Task: estimate the r2SCAN+rVV10 result for Ru6Co6CuNi3 (Fmm2).
Answer: formation enthalpy 0.14 eV atom⁻¹

Task: estimate the PBEsol result for VMoGe3As (Cm, monoclinic).
Answer: formation enthalpy -0.23 eV atom⁻¹

Q: What does MACE-MPA-0 (machine-learned potential) give for Ca2BiTaO6 (Amm2, orthorhombic)?
A: The formation enthalpy is -2.62 eV atom⁻¹.

Task: estimate the OFR2 result for Lu2SnTe (I-42d, tetragonal) (remark: doubtful: it includes the strain energy of another functional's geometry).
Answer: formation enthalpy -0.45 eV atom⁻¹